First-principles data

| compound | symmetry | case | theory | remark | result |
|---|---|---|---|---|---|
| Cu2O(100) with 5.6 bridging OH per nm² (a model of copper's native oxide) | - | MoCl5 adsorbed on a full inhibitor layer of butanethiol (bound by BuSH + OH* → C4H9S* + H2O; 5.6 per nm²), 1.43 nm² cell | optB88-vdW//r2SCAN+rVV10 | not checked against measurements; the adsorbed precursor is ionized, so this holds only at about one per cell | molecular adsorption energy (negative if bound) -0.99 eV |
| amorphous SiO2 with 4.1 OH per nm² | - | reaction O-H* + HfCp(OMe)3 → O-Hf(C5H5)(OMe)2* + MeOH (HfCp(OMe)3 = (cyclopentadienyl)trimethoxohafnium) at a full inhibitor layer of bis(dimethylamino)dimethylsilane (bound by SiMe2(NMe2)2 + H* → SiC4H12N* + C2H7N; 2.1 per nm²), less one molecule per cell,, 1.45 nm² cell, gas at 10 Pa | transition-state theory on optB88-vdW//r2SCAN+rVV10 | not checked against measurements; one patch of a glass that a learned potential made; the reference layer relaxed to a lower form; the slab has a lower form; with estimated vibrations | log10 of net reaction events per site per second at 150 °C, disregarding competing reactions 4.0; log10 of net reaction events per site per second at 250 °C, disregarding competing reactions 2.7; log10 of net reaction events per site per second at 350 °C, disregarding competing reactions 1.4 |
| a-InGaZnO4 (cooling rate 3 K/ps) | - | O atom (bonded to 2 In, 1 Ga and 1 Zn; 3.24 Å from the defect) at an O vacancy holding one H (charge +1; as H on metal; the missing O was bonded to 3 In; nearest metals In at 1.9 Å, In at 2.2 Å, In at 2.3 Å, Ga at 2.9 Å and Ga at 3.5 Å) | DFT (r2SCAN) | such values missed their lab check; a learned potential made the glass; the sign means little, as η is near 1 | ¹⁷O quadrupole coupling C_Q (eQV_zz/h) -1.72 MHz; quadrupolar asymmetry parameter η_Q 0.90 |
| clean Ru(0001) surface | - | reaction Ru(dmbd)(CO)3 → Ru(dmbd)(CO)2* + CO* (Ru(dmbd)(CO)3 = tricarbonyl(2,3-dimethylbutadiene)ruthenium) at a full inhibitor layer of ethanol (bound by EtOH → C2H5O* + ½ H2; 5.7 per nm²), less one molecule per cell,, 1.57 nm² cell | r2SCAN+rVV10 | not checked against measurements; the inhibitors move aside, over an unknown barrier | E(adsorbed products) − E(separated reactants) -2.21 eV |
| amorphous ternary oxide containing indium and zinc in a mole ratio of 1 to 3 | - | Zn atom (bonded to 4 O at 1.89 to 2.14 Å), defect-free, quenched sample 1 | LAK on r2SCAN geometries | such values missed their lab check; a learned potential made the glass | ⁶⁷Zn NQCC (C_Q) -24.2 MHz |
| gaseous SeMe(SH) | - | name: methyl(sulfanyl)selenium | ωB97M-V//ωB97X-D3(BJ) | - | selenium 4p content of the orbital vacated by vertical electron removal 88 %; hydrogen 1s content of the orbital vacated by vertical electron removal 6 %; RMS radius of the orbital vacated by vertical ionization 1.6 Å |
| reaction Ta(CH3O)5(g) + Si2H6(g) → TaSi2(s) + 5 CO(g) + 21/2 H2(g) | - | - | optB88-vdW//rev-vdW-DF2 | this method missed its lab check, putting depositions too far uphill | electronic energy change of the reaction, ΔE 10.16 eV; Gibbs free energy change at 200 °C for gaseous reactants and products each at 1 bar 0.16 eV; Gibbs free energy change at 300 °C for gaseous reactants and products each at 1 bar -1.51 eV; Gibbs free energy change at 400 °C for gaseous reactants and products each at 1 bar -3.19 eV |
| H* on W(110) | - | the most weakly bound atom of an adsorbed layer of 15.8 H atoms/nm² (9 per cell), with the others left on the surface, most stable site | rev-vdW-DF2 | - | smallest of the three hydrogen vibration frequencies in the rigid-lattice approximation 816 cm-1; median of the three hydrogen vibration frequencies in the rigid-lattice approximation 907 cm-1; highest of the three vibrational frequencies of H (host atoms fixed) 1403 cm-1 |
| NiSi (MnP-type) (101) twin GB with O interstitials | - | 0.99 solute atoms per nm² | LAK + Landauer transport | the same calculation in r2SCAN missed its lab check on pure metals' clean boundaries; a lower structure may exist; may not be converged | additional specific resistance due to the solute 0.35 fΩ m²; Sharvin-corrected specific resistance 2.11 fΩ m²; average probability of electron reflection 56.6 %; area-normalised Landauer conductance, G/A 0.2686 ×10¹⁵ S/m² |
| scission of surface-bound CHNH into surface-bound CH and NH on Mo(110) | - | - | harmonic transition-state theory on rev-vdW-DF2 | this method missed its lab check on barriers | base-10 logarithm of the forward reaction rate constant in s⁻¹ at 200 °C 6.4; base-10 logarithm of the forward reaction rate constant in s⁻¹ at 300 °C 7.5; base-10 logarithm of the forward reaction rate constant in s⁻¹ at 400 °C 8.4; log10 of the reverse reaction rate per site in s⁻¹ at unit coverages and 300 °C -3.0 |
| gas-phase fragmentation of B2(OH)4 into two identical B(OH)2 units | - | parent molecule: tetrahydroxydiboron | ωB97M-V//ωB97X-D3(BJ) | not checked against measurements | 0 K bond dissociation energy 4.46 eV |
| the aqueous cleavage of the Si-Si bond of SiH2(OH)-SiH2CH3 (a cluster model of carbon-doped silicon) by water | - | 3 further explicit waters, in pure water, direct path with no adduct | LC-ωPBE-D3(BJ)/SMD//B3LYP-D4 | this method missed its lab check; the change with temperature is unreliable | lg(k/s⁻¹) per bond from Eyring theory in pure H2O at 80 °C -10.0; lg(k/s⁻¹) per bond from Eyring theory in pure H2O at 160 °C -7.2 |
| C (carbon) | Fd-3m | complex formed by substitutional As and substitutional N (AsC–NC), in its lowest form at each charge | DD-r2SCAN | - | E(+/0) - E_VBM 3.15 eV; pressure coefficient of ε(+1/0) − E_V 0 meV/GPa; linear pressure coefficient of E_CBM − ε(+1/0) 6 meV/GPa |
| amorphous Al2O3 surface bearing 7.2 OH groups per nm² | - | reaction O-H* + MoCp2H2 → O-MoH2(C5H5)* + CpH (MoCp2H2 = bis(cyclopentadienyl)dihydridomolybdenum) at a full inhibitor layer of acetylacetone (enol) (bound by Hacac + OH* → C5H7O2* + H2O; 3.6 per nm²), 1.11 nm² cell | rev-vdW-DF2//r2SCAN+rVV10 | not checked against measurements; from a constrained structure, not a true saddle; one patch of a glass that a learned potential made; the slab has a lower form | saddle-point energy relative to the isolated reactants 4.43 eV; activation barrier from the adsorbed state 5.00 eV; ΔE_TS = E_TS(with inhibitor) − E_TS(without inhibitor), best site on each surface 3.79 eV |
| MoSi2 (molybdenum disilicide) | I4/mmm | sulfur on the silicon sublattice at the (110) stacking fault, with a shift of 1/4[1-11] | DFT (r2SCAN) | not checked against measurements | E_seg at the site nearest the fault plane, negative for binding 0.436 eV; segregation energy at the lowest-energy site near the fault (negative = bound) 0.065 eV |
| atomic F adsorbed on bare wurtzite ZnO(10-10) | - | coverage 0.75 per nm² | r2SCAN+rVV10 | not checked against measurements; a self-trapped state could be lower; the gap nearly closes, so it's sensitive to the cell and method | electronic adsorption energy ΔE_ads, exothermic negative -2.88 eV; adsorption energy with respect to 1/2 F2(g) -2.01 eV |
| gaseous NbBr3⁻ | - | quartet, anion of: niobium tribromide | ωB97X-D3(BJ) | - | harmonic frequency 1 of 6 (lowest to highest) 23 cm-1; harmonic frequency 2 of 6 (lowest to highest) 50 cm-1; harmonic frequency 3 of 6 (lowest to highest) 50 cm-1; harmonic frequency 4 of 6 (lowest to highest) 192 cm-1; harmonic frequency 5 of 6 (lowest to highest) 276 cm-1; harmonic frequency 6 of 6 (lowest to highest) 276 cm-1 |
| slab model of the monoclinic Hf0.5Zr0.5O2 (110) surface (P21/c, free-standing, 8 cation layers) | - | Hf and Zr in alternate planes, with 3 × (O replaced by 2 F) on each face per 38 Å² cell | r2SCAN+rVV10 | not checked against measurements | percent change in the distance between cation planes 1 and 2 with respect to the bulk (counting from the side with the higher vacuum level) 6.5 %; percent change in the distance between cation planes 2 and 3 with respect to the bulk (counting from the side with the higher vacuum level) -0.4 %; percent change in the distance between cation planes 3 and 4 with respect to the bulk (counting from the side with the higher vacuum level) 1.0 %; percent change in the distance between cation planes 4 and 5 with respect to the bulk (counting from the side with the higher vacuum level) -0.2 %; percent change in the distance between cation planes 5 and 6 with respect to the bulk (counting from the side with the higher vacuum level) 0.4 %; percent change in the distance between cation planes 6 and 7 with respect to the bulk (counting from the side with the higher vacuum level) 0.2 % |
| polar orthorhombic (Pca21) Hf0.5Zr0.5O2 with Sc on 12.5% of the cation sites and Nb on 12.5% of the cation sites | - | stress-free, one quasi-random Hf12Zr12Sc4Nb4O64 cell | r2SCAN+rVV10 | - | mean Z* of Sc 4.05 e; mean Z* of Hf 5.29 e; mean Z* of Zr 5.38 e; mean Z* of Nb 6.24 e; mean Z* of O -2.65 e |
| neutral Fe atom interacting with a neutral Ru atom in vacuum | - | lowest electronic state found, relative to the separate atoms | scalar-relativistic r2SCAN | not checked against measurements | V(r = 0.25 Å) 11574.1 eV; V(r = 0.3 Å) 7445.4 eV; V(r = 0.35 Å) 4991.1 eV; V(r = 0.4 Å) 3473.3 eV; V(r = 0.45 Å) 2478.0 eV; V(r = 0.5 Å) 1815.4 eV |
| rutile germanium dioxide | - | complex formed by a F-for-O substitution and a Ge-site vacancy (FO–VGe), charge -2, spin 1/2, about Cs symmetry, nucleus: Ge with 6 O at 1.86 to 1.91 Å, 1.91 Å from the atom with the most spin | hybrid DFT (HSE06) | the isotropic part lacks core polarization | germanium-73 hyperfine tensor eigenvalue closest to zero 10.7 MHz; intermediate-magnitude principal value of the ⁷³Ge hyperfine tensor 10.9 MHz; ⁷³Ge principal hyperfine coupling constant (largest in magnitude) 11.7 MHz |
| the gas-phase reaction Cd(OtBu)2 → Cd(OtBu) + OtBu | - | - | ωB97M-V//PBE0-D3(BJ) | not checked against measurements | BDE_298 294.8 kJ/mol; Gibbs free energy of reaction at 298 K and 1 bar 240 kJ/mol; Gibbs free energy of reaction at 500 K and 1 bar 199 kJ/mol; Gibbs free energy of reaction at 700 K and 1 bar 159 kJ/mol |
| gaseous C5Me5 | - | name: pentamethylcyclopentadienyl radical | ωB97M-V//ωB97X-D3(BJ) | - | carbon 2p content of the orbital vacated by vertical electron removal 89 %; hydrogen 1s content of the orbital vacated by vertical electron removal 10 %; RMS radius of the orbital vacated by vertical ionization 1.9 Å |
| Ti5Si3 (pentatitanium trisilicide) | P63/mcm | Ta diffusing by the vacancy mechanism, on Ti's site, paired with a vacancy of Ti, rich limits set by the pure elements or spontaneous vacancies, ignoring other compounds | optB86b-vdW on r2SCAN geometries | the same calculation in r2SCAN missed its lab check; diffusion in real samples may be far faster | activation energy of diffusion with equilibrium vacancies, Ti-rich 5.85 eV; activation energy of diffusion with equilibrium vacancies, Si-rich 4.61 eV |